{"formula": "Ti12Mn12N5", "sg": "F-43m, #216", "xc": "DFT (PBEsol)", "K0 [GPa]": 227}
{"formula": "Cu3HgMnSbO6", "sg": "P1, #1", "xc": "r2SCAN+U", "K0 [GPa]": 88}
{"formula": "wurtzite-derived zinc titanium nitride", "xc": "DFT (r2SCAN)", "K0 [GPa]": 171}
{"formula": "Er4Mn3Ni13B4", "sg": "Amm2, #38", "xc": "DFT (r2SCAN)", "K0 [GPa]": 159}